DFT results

According to HSE06 hybrid DFT, the (100) TiNb₄ surface (C2/m) (thickness t = 13.4 Å) (remark: doubtful: it includes the strain energy of another functional's geometry) has a specific surface energy of 2.55 J/m2. At the r2SCAN meta-GGA level, MgCd₂O₃ (Cc) shows a mean atomic volume of 14.6 A^3/atom. According to BLYP, Zn₂ZrTiSn₂O₁₀ (Cm) has a direction-averaged hole mass mh (harmonic mean) of 2.442 m_e. At the optB88-vdW level, the (100) surface of BaNiGe (Pnma) (11.7 Å film) shows an electron work function of 2.98 eV. At the MACE-MPA-0 (machine-learned potential) level, Na substituting for Ta in TaS₂ (R-3m) (site fraction 1/8) (remark: doubtful: it includes the strain energy of another functional's geometry) shows a substitution energy of 2.56 eV. At the DFT-LDA level, the (100) ordered Ga₀.₅Al₀.₅P surface (C2/m) (thickness t = 6.4 Å) shows a CBM depth below vacuum of 3.58 eV. At the HISS level, a sheet of SbS₂ (C2/m) (2 layers thick) shows a calculated smallest valence-to-conduction band gap at the same k-point of 2.867 eV. According to GGA-PBEsol, a neutral O vacancy (site 1 of 3) in MgSO₄ (Pmn2₁) (24-atom host supercell, chemical potentials taken from the elemental phases) has a formation energy of 2.81 eV. At the PET-MAD-S 1.6 (machine-learned potential) level, a neutral Bi vacancy in YIrBi (P31m) (27-atom cell, from the pure elements) shows a formation energy of 2.21 eV. At the optPBE-vdW level, Mn substituting for Ga in hexagonal YGaO3 (P63cm) (1 in 6) shows a total spin moment per cell of 3.997 μB and a highest spin magnetic moment among all atomic sites of 3.573 μB. At the DD-PBE0 level, neutral interstitial Li in RbHgTlCl₆ (P312) (27 atoms per supercell) (remark: doubtful) shows a total spin moment per cell of 1 μB. At the SevenNet-l3i5 (machine-learned potential) level, V₈Cr (I4/mmm) shows a G_Hill of 49.79 GPa, a VRH-averaged elastic modulus E of 137.2 GPa, an elastic stiffness c11 of 272.2 GPa, an elastic stiffness c12 of 142.5 GPa, an elastic stiffness c13 of 143.3 GPa and an elastic stiffness c33 of 285.9 GPa. At the N12-SX level, the (010) surface of InAl3P3As (Cm) (6.0 Å film) shows a CBM depth below vacuum of 4.76 eV. At the DFT-LDA level, the (110) surface of Ta3MoSi2 (Fmm2) (8.7 Å film) shows a density of states N(E) averaged over approximately EF ± 0.2 eV of 0.709 states/eV per atom. According to r²SCAN0, Si substituting for P in Na₃InP₂O₈ (C2/m) (site fraction 1/8) (remark: doubtful) has a calculated max. energy gap near EF of 3.557 eV. At the HSE06 hybrid DFT level, a (010) film of AuSn₄ (roughly 12 angstroms thick) shows a calculated VBM–CBM gap of 0.00 eV. According to DFT-LDA, the (100) ordered Ge₂.₅Si₁.₅C surface (Imm2) (thickness t = 3.6 Å) has a density of states N(E) averaged over approximately EF ± 0.2 eV of 0.196 states/eV per atom. According to GGA-PBEsol, a neutral Mg vacancy in Mg₂Pt₅Cu (I4/mmm) (32 atoms per supercell) has a density of states N(E) averaged over approximately EF ± 0.4 eV of 0.679 states/eV per atom. According to r2SCAN meta-GGA, the (100) K₂PdS₂ surface (Immm) (thickness t = 10.8 Å) has a specific surface energy of 0.92 J/m2. According to HSE06 hybrid DFT, the (110) surface of CdHg2Se2Te (Cmc21) (6.6 Å film) (remark: doubtful: it includes the strain energy of another functional's geometry) has a specific surface energy of 0.18 J/m2. At the r2SCAN meta-GGA level, a neutral N interstitial in MgIrPtZn (F-43m) (32-atom cell) shows a largest displacement of a host atom of 0.333 angstrom. According to GGA-PBEsol, Bi3SbTe2 (C2/c) has a minimum optical phonon frequency ω_min at the Γ point (imaginary modes negative) of 30.68 1/cm. According to vdW-DF3-opt2, the (100) LaIr₂GeSi surface (I4mm) (thickness t = 8.3 Å) has an electron work function of 4.23 eV. At the r2SCAN meta-GGA level, Ta substituting for Sr in double perovskite Sr₂AlNbO₆ (site fraction 1/8) shows a total spin moment per cell of 1 μB and a highest spin magnetic moment among all atomic sites of 0.409 μB. According to r2SCAN meta-GGA, a neutral S vacancy (next to 2 Fe, 1 Rh and 1 S) in FeRhS₄ (P2₁/c) (24 atoms per supercell) has a mean outward displacement of first-shell atoms from the defect site of 0.038 angstrom and a largest displacement of a host atom of 0.153 angstrom. According to SevenNet-0 (machine-learned potential), the (001) Zr₂O surface (P4₂/mnm) (thickness t = 6.5 Å) has a specific surface energy of 1.36 J/m2. According to r²SCAN+SOC, neutral antisite Hf on the Nb sublattice (next to 4 C and 2 N) in Hf₄Nb₂C₃N₃ (P2/m) (24 atoms per supercell) has a density of states N(E) averaged over approximately EF ± 0.4 eV of 0.276 states/eV per atom. At the WC level, the (110) MnFe₃PtNi₃ surface (P4mm) (thickness t = 9.2 Å) shows a density of states N(E) averaged over approximately EF ± 0.2 eV of 0.790 states/eV per atom, a spin polarization around the Fermi energy of -55.52 % and a highest spin magnetic moment among all atomic sites of 4.162 μB. At the r2SCAN meta-GGA level, FeIrGa (P-62m) shows a mean atomic volume of 14.0 A^3/atom. At the HSE06 hybrid DFT level, Ac₄Cu₄O₄Se₃S (I4mm) shows a formation energy from the elements of -2.20 eV atom⁻¹. At the r2SCAN meta-GGA level, a (001) film of PaCl₄ (roughly 8 angstroms thick) (remark: doubtful) shows a calculated VBM–CBM gap of 0.00 eV. According to optB88-vdW, the (10-10) SrAu₂AgZn₂ surface (P-3m1) (thickness t = 11.6 Å) has an electron work function of 3.93 eV.